Computed values

a freestanding (110)-oriented monoclinic HfO2 (P21/c) thin film with a thickness of 8 cation layers (each surface carrying 3 added HCl per 38 Å²) was studied in one-shot HSE06 on r²SCAN+rVV10 orbitals and geometries (remark: not checked against measurements), where its surface energy σ (mean of both faces, relative to the crystal and free HCl at 0 K) equals -0.10 J/m2, its formation energy relative to monoclinic P21/c bulk and gas-phase HCl at 0 K equals -29.6 meV per cation and its ΔE_ads per HCl vs. the bare slab (exothermic if negative) equals -1.273 eV.
a free-standing ZrO2 slab (parent phase: tetragonal P42/nmc, orientation: (001), cation layers: 6) (indices for (a, b, c) = (3.6, 3.6, 5.2) Å, 2 HCl(ads) per 26 Å² on each side) was studied in one-shot HSE06 on r²SCAN+rVV10 orbitals and geometries (remark: not checked against measurements), where its surface energy σ (mean of both faces, relative to the crystal and free HCl at 0 K) equals -0.08 J/m2, its formation energy relative to monoclinic P21/c bulk and gas-phase HCl at 0 K equals 74.2 meV per cation, its ΔE_bulk of the parent phase relative to the m-phase (P21/c) equals 96.6 meV per cation and its ΔE_ads per HCl vs. the bare slab (exothermic if negative) equals -1.091 eV.
Within r²SCAN on r²SCAN+rVV10 geometries, a freestanding (011)-oriented monoclinic Hf0.5Zr0.5O2 (P21/c) thin film with a thickness of 8 cation layers (Hf and Zr on alternate atomic planes, top and bottom surfaces each with 3 O exchanged for 3 NH per 38 Å² cell) (remark: not checked against measurements) is found to have a surface energy σ (mean of both faces, relative to the crystal and free NH3 and H2O at 0 K) of 2.93 J/m2, an excess energy over the bulk monoclinic (P21/c) polymorph and free NH3 and H2O molecules at 0 K of 859.5 meV per cation and an energy per O-to-NH exchange on the clean film by reaction with NH3 and loss of H2O (products minus reactants) of 0.989 eV.